* gas-phase TS for protolytic formation of BBr<sub>2</sub>PH<sub>2</sub> from BBr<sub>3</sub> and PH<sub>3</sub> with release of HBr, singlet-state reaction: ωB97X-D3(BJ) distance between the H and Br atoms of the bond being made 1.65 Å, Mayer bond order (MBO) of the H–Br bond being formed 0.53
* the transition state of the gas-phase protolysis MoO2BrI + HI → MoO2I2 + HBr, singlet path: ωB97X-D3(BJ) distance between the H and Br atoms of the bond being made 1.81 Å, Mayer bond order (MBO) of the H–Br bond being formed 0.34
* entrance-channel complex of the gas-phase TaBr<sub>5</sub> + CH<sub>3</sub>CH<sub>2</sub>OH → Ta(CH<sub>3</sub>CH<sub>2</sub>O)Br<sub>4</sub> + HBr protolysis, multiplicity = 1: ωB97X-D3(BJ) H-Br internuclear distance for the bond formed in going from reactants to products 2.55 Å, H-Br Mayer bond order (bond formed by the reaction) 0.03
* gas-phase TS for protolytic formation of SiBr<sub>3</sub>NHC(CH<sub>3</sub>)<sub>3</sub> from SiBr<sub>4</sub> and (CH<sub>3</sub>)<sub>3</sub>CNH<sub>2</sub> with release of HBr, singlet-state reaction: ωB97X-D3(BJ) distance between the H and Br atoms of the bond being made 2.02 Å, Mayer bond order (MBO) of the H–Br bond being formed 0.32